Simulation summary

| Compound | Space group | Method | Remark | Result | experiment |
|---|---|---|---|---|---|
| hexagonal Mn-Ga compound Mn3Ga | P63/mmc, No. 194 | LDA | not the ground state | magnetic moment per atom 0.58 μB/atom | Mn3Ga (tetragonal D0_22, I4/mmm): saturation moment per atom 0.25 μB (approximate value) |
| tetragonal Hf-Zr-Pt-Bi compound HfZr2Pt4Bi4 | I-42m, No. 121 | PET-OMAD-S (machine-learned potential) | - | arithmetic mean of the Voigt and Reuss shear moduli 37.40 GPa; VRH Young's modulus 100.2 GPa; c11 146.1 GPa; c12 82.30 GPa; c13 85.38 GPa; c33 141.4 GPa | - |
| cubic rubidium strontium rhodium fluoride (RbSrRhF6) | F-43m, No. 216 | PET-MAD-S 1.6 (machine-learned potential) | without LO-TO splitting | top zone-centre optical mode 549 cm-1 | - |
| VRuCoSi3 | Pmm2 | HSE03 | - | DOS near EF (about ±0.2 eV) 0.400 states/eV per atom | - |